Simulation summary

At the ωB97M-V//r2SCAN+rVV10 level, the reaction [C5H7O2]* + Hf(MeCp)2Me(OMe) → Me* + [C5H7O2]Hf(MeCp)2(OMe)* (Hf(MeCp)2Me(OMe) = methoxo(methyl)bis(methylcyclopentadienyl)hafnium) at a full inhibitor layer of acetylacetone (enol) (bound by Hacac + OH* → C5H7O2* + H2O; 3.3 per nm²) on OH-terminated amorphous HfO2 (6.7 OH nm⁻²) (lateral cell area: 1.19 nm²) (remark: not checked against measurements; a product has no bond to the surface, and might desorb; one patch of a glass that a learned potential made) shows a reaction energy from the separated reactants to the adsorbed products of -0.14 eV.
According to ωB97M-V//r2SCAN+rVV10 with a CCSD(T) cluster correction, the reaction Si-H* + SiH3(NSi2H6) → Si-NSi2H6* + SiH4 on Si(100)-(2×1), with one H on each dimer atom (1.18 nm² cell) (remark: not checked against measurements) has a reaction energy from the separated reactants to the adsorbed products of -0.44 eV, an E(separated products) − E(separated reactants) of -0.25 eV and an energy required to desorb the gaseous product of 0.19 eV.
According to PBE0-D3(BJ) on r2SCAN+rVV10 geometries, the reaction Si-N + H2O → Si-OH + H-N of one molecule with one Si-N bond in glassy Si2N2O (for one 1.88 Å Si–N bond chosen for its low-energy transition state, attacked Si coordinated by 4 N, leaving N by 3 Si, Si–N–Si angles 89° and 156° to that bond) (remark: the same calculation in r2SCAN+rVV10 missed its lab check on reaction energies; a learned potential made the glass) has a product-state energy with the free molecule plus empty glass as the zero of energy (negative = more stable) of -1.43 eV.
According to rev-vdW-DF2//r2SCAN+rVV10, the reaction Ru(PhEt)(Et-chd) → Ru(PhEt)* + Et-chd (Ru(PhEt)(Et-chd) = (1-ethyl-1,4-cyclohexadiene)(ethylbenzene)ruthenium) at a full inhibitor layer of acetic acid (bound by AcOH + OH* → C2H3O2* + H2O; 3.4 per nm²), less one molecule per cell, on OH-terminated amorphous SiO2 (4.1 OH nm⁻²) (lateral cell area: 1.45 nm²) (remark: not checked against measurements; one patch of a glass that a learned potential made; the separated products may be too high; the slab has a lower form) has an E(separated products) − E(separated reactants) of 1.15 eV.